Simulation summary

Within ωB97X-D3(BJ), the gas-phase ligand exchange NbH2F3 + SiH4 → NbH3F2 + SiH3F is found to have a reaction entropy at 298 K and 1 bar of 13.3 J/(mol K) and a zero-point contribution to the reaction enthalpy of 0.7 kJ/mol.
Within DFT (r2SCAN), Si at the Zn position in MgZn₇Se₈ (space group No. 216) (ordered-alloy host, Wyckoff position 24g, coordinated by 4 Se atoms (mean bond length 2.46 Å)) (remark: this charge state isn't settled) is found to have a Bader charge of the Si atom (defect charge +2) of 2.16 e and a Bader charge of the Si atom (defect charge 0) of 0.83 e.
t-phase (P42/nmc) ZrO₂ containing 12.5 at.% Al on a cation basis and compensating V_O on 3.12% of the O sites, with Al successively filling adjacent cation planes parallel to (001) of the polar phase (variable-cell relaxation to zero stress, Zr₂₈Al₄O₆₂ supercell) was studied in DFT (PBEsol) (remark: the same calculation in r2SCAN+rVV10 missed its lab check; the polar phase is strongly distorted), where its energy relative to the polar Pca21 phase equals -15.0 meV per formula unit.
Within r²SCAN+rVV10, magnesium-doped tetragonal ZrO₂ (space group P42/nmc) with Mg on 6.25% of its cation sites and compensating vacancies on 3.12% of its O sites (on a (111) polar-phase template at +2% epitaxial strain, in its own energetically favored orientation, one Zr₃₀Mg₂O₆₂ quasirandom configuration) (remark: this method missed its lab check; the tetragonal cell is distorted, and is tetragonal only on average) is found to have an energy relative to the monoclinic film of -24.6 meV per formula unit.
Within DFT (r2SCAN), a Ga atom (bonded to 4 O; 3.88 Å from the defect) at an O vacancy (charge 0; the missing O was bonded to 1 Ga and 2 Zn; nearest metals Zn at 1.4 Å, Ga at 1.7 Å, Zn at 1.9 Å, Ga at 3.1 Å and Ga at 3.4 Å) in a-Ga-Zn-O (cation ratio Ga:Zn = 1:1) (remark: not checked against measurements; a learned potential made the glass; with the core hole its sign may differ) is found to have an initial-state Ga 1s binding-energy shift (relative to its element's mean in the defect-free film) of -0.13 eV and an initial-state Ga 1s binding-energy shift (relative to the same atom without the defect) of -0.20 eV.
a CuInP2S6-type monolayer of AgSbP2S6 (in a form with no polar shift, on the polar form's lattice) was studied in DFT (r2SCAN) (remark: not checked against measurements; it has no polar well), where its energy relative to the polar form equals -0.02 meV per 10-atom cell.
The reaction Al-N + NH3 → Al-NH2 + H-N of one molecule with one Al-N bond in Al₃O₃N glass (for cleavage of one typical Al–N bond of length 1.91 Å, Al center bound to 1 O and 3 N, departing N bound to 4 Al, angles at N of 87°, 113° and 114° to the bond) was studied in r²SCAN+rVV10 (remark: not checked against measurements; a learned potential made the glass; other bonds change too; the search is unsure in glasses with a metal), where its energy of the molecule beside the bond before it reacts (relative to the free gas and the empty glass) equals 1.87 eV.
The N-Y pair (Nᵢ–Y_Al) in wurtzite AlN (q = +1, S = 1, approximate C1 symmetry) was studied in DD-PBE0 on HSE06 geometries, where its net spin on all the Al atoms equals 0.12 electrons, its net spin on all the N atoms equals 1.83 electrons and its net spin on all the Y atoms equals 0.05 electrons.
Cl diffusing interstitially in ZrB₂ (space group No. 191) was studied in DFT (r2SCAN) (remark: not checked against measurements), where its migration barrier for diffusion in three dimensions (without zero-point energy) equals 1.15 eV and its migration barrier for diffusion in three dimensions (with zero-point energy) equals 1.12 eV.
A C atom (bonded to 3 H and C) of intact adsorbed EtOH on surface-fluorinated monoclinic HfO₂(001) bearing 7.6 bridging fluorine atoms per square nanometer (surface coverage 0.95 nm⁻²) was studied in PBEsol ΔSCF on r²SCAN+rVV10 geometries (remark: its lab check passed, but had no case like this; one of several forms of this termination; the surface is metastable, as it has a lower form), where its core-level C 1s binding energy (from the vacuum level of the adsorbate-free surface, calibrated to one measured line) equals 290.90 eV.
a missing Ge atom close to the GeO₂/Ge(001) heterointerface (2.1 Å into Ge from interface 1, 4-fold Ge-coordinated site) was studied in DFT (r2SCAN) (remark: one site in one model; one charge is only metastable; the defect moves or rebonds away from this site; includes a wider rearrangement of the stack; not converged with the cell's size; the same calculation in HSE06 missed its lab check), where its transition level above valence band of Ge (-2/-3) equals 1.36 eV.
A Si atom (in C3H9Si; bonded to 3 C, and to Ge of the surface) of the adsorbed product of the step Ge-H* + SiMe3(NMe2) → Ge-SiMe3* + HNMe2 on hydrogen-terminated germanium (111) with one hydrogen atom on each outermost germanium atom (surface coverage 0.80 nm⁻²) was studied in r²SCAN ΔSCF on r²SCAN+rVV10 geometries (remark: not checked against measurements; the product may have lower forms), where its core-level Si 2p3/2 binding-energy shift (relative to Si bonded to N and 3 C in gaseous SiMe3(NMe2)) equals -1.30 eV, its initial-state part of the Si 2p3/2 shift (relative to Si bonded to N and 3 C in gaseous SiMe3(NMe2)) equals 0.78 eV and its final-state (screening) part of the Si 2p3/2 shift (relative to Si bonded to N and 3 C in gaseous SiMe3(NMe2)) equals -2.08 eV.
Within r²SCAN+rVV10, a surface O atom (bonded to H and Si, and to Sr of the adsorbate; 0.1 Å above the adsorbate-free surface's top heavy atom; one of 2 alike) beside intact adsorbed SrCp2 on hydroxylated α-cristobalite SiO₂(101) (single silanols, 4.9 OH/nm²) (surface coverage 0.61 nm⁻²) is found to have a bond length O-H of 0.97 Å, a bond length O-Si of 1.64 Å and a bond length O-Sr (to the adsorbate) of 2.77 Å.
Within HSE06 on r²SCAN geometries, a Ga atom (bonded to 5 O; 3.45 Å from the defect) at an O vacancy with one H 3.7 Å away (charge +1; as H on metal; the missing O was bonded to 3 In and 2 Zn; the metals nearest to the vacant site are Zn at 2.2 Å, In at 2.2 Å, In at 2.3 Å, In at 2.5 Å and Zn at 2.5 Å) in amorphous In-Ga-Zn-O (In:Ga:Zn = 2:1:3) (remark: such values missed their lab check; a learned potential made the glass) is found to have a quadrupole coupling C_Q of ⁷¹Ga of -21.0 MHz.
Within LAK on r²SCAN geometries, an O atom (bonded to 2 In and 3 Zn at 2.08 to 2.30 Å) in a-In-Zn-O (cation ratio In:Zn = 2:1) (quenched, defect-free, sample ID 3) (remark: such values missed their lab check; a learned potential made the glass; the sign means little, as η is near 1) is found to have a quadrupole coupling C_Q of ¹⁷O of 1.74 MHz.
A Zn atom (neighbours O at 1.94, 1.97 and 2.01 Å; H at 1.63 Å; nearest metal Zn at 2.86 Å; 1.63 Å from the defect) at an O vacancy holding two H (charge 0; as two H on metals; the missing O was bonded to 2 In and 2 Zn; nearest metals Zn at 2.1 Å, Zn at 2.1 Å, In at 2.2 Å, In at 2.8 Å and Zn at 3.2 Å) in a-In-Zn-O (cation ratio In:Zn = 1:5) was studied in DFT (r2SCAN) (remark: not checked against measurements; a learned potential made the glass; with the core hole its sign may differ), where its initial-state Zn 1s binding-energy shift (relative to its element's mean in the defect-free film) equals 0.36 eV and its initial-state Zn 1s binding-energy shift (relative to the same atom without the defect) equals 0.53 eV.
Within DFT (r2SCAN), Ca migration by the vacancy mechanism in TaN (space group P-62m) (on Ta's site, paired with a vacancy of Ta) (remark: not checked against measurements; may not be converged with the cell's size) is found to have a solute-vacancy binding energy (positive if they attract) of -0.50 eV.
Within optB88-vdW//rev-vdW-DF2, MoO₂Br₂* + SiCl₃* → MoO₂Br* + SiBrCl₃* over the Mo/Si-terminated (110) surface of the tetragonal polymorph of MoSi₂ (remark: the same calculation in rev-vdW-DF2 missed its lab check) is found to have an activation barrier from the separately adsorbed reactants of 0.70 eV.
Within rev-vdW-DF2, HCHO(a) → HCO(a) + H(a) on Ir(111) precovered with 1.9 hexafluoroacetylacetonato ligands/nm² (1.61 nm² cell, hfac: hexafluoroacetylacetonate) (remark: the saddle is mainly another motion than the bond's breaking) is found to have a C-H distance in the transition state (breaking bond) of 1.16 Å, a magnitude of the transition state's imaginary frequency (rigid slab) of 134 cm-1, a net Bader charge on the adsorbate in the transition state of -0.37 e and a zero-point correction to the forward barrier of -0.09 eV.
Within r²SCAN on HSE06 geometries, the N-Li pair (N_O–Li_Ga) in monoclinic Ga₂O₃ (charge +1, spin 1, on the Ga site with 4 O at a mean 1.84 Å and the O site with 3 Ga at a mean 1.91 Å, about C1 symmetry, nucleus: O with 3 Ga at 1.84 to 1.92 Å, 2.61 Å from the atom with the most spin) (remark: in a test radical the isotropic part was over 25% off the all-electron value) is found to have an isotropic ¹⁷O hyperfine coupling a of -8.96 MHz and an axial ¹⁷O hyperfine coupling b (A∥ = a + 2b) of -2.48 MHz.
the short-circuited W(110)/Pca2_1-ZrO₂(001)/W(110) heterostructure (8 cation planes thick, bcc W strained to fit the film, abrupt single-domain model, polarization counted from cubic fluorite, with 1 O added for each outermost cation at its top interface, polarized away from the top interface, at the interface that the polarization points away from) was studied in r²SCAN+rVV10 (remark: not checked against measurements), where its areal density of contacts from the film's O to the electrode's W equals 32.5 per nm², its shortest length of contacts from the film's O to the electrode's W equals 1.95 Å, its mean length of contacts from the film's O to the electrode's W equals 2.10 Å, its areal density of contacts from the film's Zr to the electrode's W equals 21.3 per nm², its shortest length of contacts from the film's Zr to the electrode's W equals 3.17 Å and its mean length of contacts from the film's Zr to the electrode's W equals 3.56 Å.
Within LAK on r²SCAN geometries, an O atom (bonded to 1 In and 2 Ga; 3.46 Å from the defect) at an O vacancy holding two H (charge +2; as one H on metal and a hydroxyl; the missing O was bonded to 3 In and 1 Ga; nearest metals In at 2.0 Å, In at 2.2 Å, Ga at 2.4 Å, In at 2.8 Å and In at 3.8 Å) in a-In-Ga-O (cation ratio In:Ga = 1:1) (remark: such values missed their lab check; a learned potential made the glass) is found to have a quadrupole coupling C_Q of ¹⁷O of 3.94 MHz.
P_Cl in free-standing monolayer β-ZrNCl was studied in hybrid DFT (HSE06) (remark: such values missed their lab check), where its transition level above valence band (0/-1) equals 2.49 eV, its transition level below conduction band (0/-1) equals 0.41 eV, its transition level relative to the vacuum level (0/-1) equals -4.94 eV, its transition level above valence band (-1/-2) equals 2.91 eV, its transition level below conduction band (-1/-2) equals -0.02 eV and its transition level relative to the vacuum level (-1/-2) equals -4.51 eV.
Cr at the W position in W₂C (space group No. 162) (element-rich limits at μi = μi(pure element) or where a vacancy formation energy reaches zero, other compounds neglected) was studied in RPBE on r²SCAN geometries (remark: not checked against measurements), where its solution energy (W-rich, Cr from bulk Cr) equals -0.07 eV and its solution energy (C-rich, Cr from bulk Cr) equals -0.12 eV.
An ordered monolayer of the phosphonic acid C7H9O3P (R-PO(OH)2 → RPO3H* + ½ H2, R = benzyl) on bare Rh(111) (3.22 molecules per nm², 1 per cell) was studied in rev-vdW-DF2 (remark: this kind of calculation missed its lab check), where its monolayer thickness (from the uncoated surface's top atom to the molecules', not counting H) equals 7.2 Å.
A surface In atom (bonded to 5 O; 1.5 Å below the adsorbate-free surface's top heavy atom) beside the adsorbed product of the step O-InMe2* + H2O2 → O-InMe(OMe)* + H2O (earlier: InMe3 binds at O-H and loses Me as CH4) on bixbyite (Ia-3) In₂O₃ with a hydroxylated (111) face carrying bridging OH at an areal density of 3.4 nm⁻² (surface coverage 0.56 nm⁻²) was studied in PBEsol ΔSCF on r²SCAN+rVV10 geometries (remark: its lab check passed, but had no case like this; its calibration, in a metal, may not carry over; the product may have lower forms), where its core-level In 3d5/2 binding energy (from the vacuum level of the adsorbate-free surface, calibrated to one measured line) equals 448.67 eV.
a C vacancy near the SiO₂/4H-SiC(11̄00) interface (0.2 Å into 4H-SiC from interface 1, site bonded to 1 O + 3 Si) was studied in hybrid DFT (HSE06) (remark: one site in one model; the defect moves or rebonds away from this site; its rebonding leaves an atom further out short of a bond; this method missed its lab check), where its vertical level above valence band of 4H-SiC (charge +1 to 0) equals 2.15 eV, its relaxation energy after the vertical transition (charge +1 to 0) equals 0.65 eV and its mass-weighted displacement ΔQ between the charge states (+1/0) equals 1.5 amu^½ Å.
Within DFT (PBEsol), the amorphous phase of Mo₃₆Si₅₄C₁₀ (quenched from the melt) (remark: some light atoms bonded to each other; a learned potential made the glass) is found to have a typical distance from C to the nearest C of 3.12 Å, a typical distance from C to the nearest Mo of 2.07 Å, a typical distance from C to the nearest Si of 1.98 Å, a typical distance from Mo to the nearest Mo of 2.89 Å, a typical distance from Mo to the nearest Si of 2.47 Å and a typical distance from Si to the nearest Si of 2.45 Å.
a short-circuited TiN(111)/Hf₀.₅Zr₀.₅O₂(001)/TiN(111) capacitor with a polar Pca2_1 film and Ti-terminated electrodes (8 cation planes thick, ordered alloy, rock-salt TiN strained to fit the film, abrupt single-domain model, polarization counted from cubic fluorite, with Al in place of the metal of the electrode's first plane at its top interface) was studied in PBEsol on r²SCAN+rVV10 geometries (remark: not checked against measurements), where its energy difference between the polarities (polarized up minus down) equals 0.20 J/m².
Within r²SCAN on HSE06 geometries, an interstitial Mo atom in 4H-SiC (4H stacking, Q = +1 e, electron spin 1/2, defect symmetry ≈ C_3v) is found to have a net spin on all the C atoms of 0.28 electrons, a net spin on all the Mo atoms of 0.58 electrons and a net spin on all the Si atoms of 0.14 electrons.
Vacancy-mediated migration of Bi in Au (space group No. 225) (occupying the Au lattice site, associated with a missing Au atom) was studied in PBEsol on r²SCAN geometries (remark: not checked against measurements), where its migration barrier (in all three dimensions) equals 0.64 eV, its top of the highest hop in which the guest moves (above the lowest guest-vacancy pair) equals 0.47 eV and its solute-vacancy binding energy (positive if they attract) equals 0.26 eV.
A Ga atom (bonded to 4 O; to 5 O without the defect; 3.35 Å from the defect) at interstitial H (charge -1; as H on metal; nearest metals Zn at 1.7 Å, Zn at 1.7 Å, Ga at 2.9 Å, Zn at 3.1 Å and Ga at 3.4 Å) in amorphous In-Ga-Zn oxide (In:Ga:Zn = 1:3:6) was studied in DFT (r2SCAN) (remark: not checked against measurements; a learned potential made the glass; usually not the lowest form at this charge; without the cell's charged background, about 0.2 eV higher per unit of positive charge; with the core hole its sign may differ), where its initial-state Ga 1s binding-energy shift (relative to its element's mean in the defect-free film) equals -0.35 eV and its initial-state Ga 1s binding-energy shift (relative to the same atom without the defect) equals 0.10 eV.